Simulation summary

Calculations on an O atom (bonded to 2 In and 1 Ga; 3.20 Å from the defect) at an O vacancy (charge +2; the missing O was bonded to 4 In; nearest metals In at 2.4 Å, In at 2.4 Å, In at 2.6 Å, In at 2.7 Å and Ga at 3.3 Å) in amorphous In-Ga-Zn oxide (In:Ga:Zn = 3:2:1) with LAK on r2SCAN geometries (remark: such values missed their lab check; a learned potential made the glass; includes a lasting rearrangement of the glass) yield a quadrupole coupling C_Q of ¹⁷O of 5.41 MHz. Calculations on gaseous BF(OH)2 (name: fluorodihydroxyborane) with binary-encounter-Bethe (BEB) theory on G0W0 levels//ωB97X-D3(BJ) (remark: not checked against measurements) yield a total electron-impact ionization cross section at 200 eV of 5.67 Å², a total electron-impact ionization cross section at 500 eV of 3.64 Å² and a total electron-impact ionization cross section at 1000 eV of 2.29 Å². With r2SCAN meta-GGA, we obtain for one impact of a neutral 50 eV Ar atom on Si(100)-(2×1), with one F on each dimer atom (incident along the normal, on a line that passes 1.28 Å from F 1.5 Å above the top and 1.26 Å from Si at the top, slab at 0 K, at the moment of the greatest force on the projectile) (remark: not checked against measurements; one trajectory, not a mean) a potential energy (relative to the slab at rest and the projectile far away) of 19.64 eV. With HSE06 hybrid DFT, we obtain for a Li-for-Al substitution in tetragonal ordered In₀.₅Al₀.₅P in No. 115 a zero phonon line (electron capture at charge -1) of 1.78 eV, a relaxation energy (electron capture at charge -1) of 0.29 eV, a mean phonon energy (electron capture at charge -1) of 34 meV, a lower bound on the Huang Rhys factor (electron capture at charge -1) of 8.6, a classical barrier to nonradiative capture (electron capture at charge -1) of 1.88 eV and an emission peak if radiative (electron capture at charge -1) of 1.48 eV.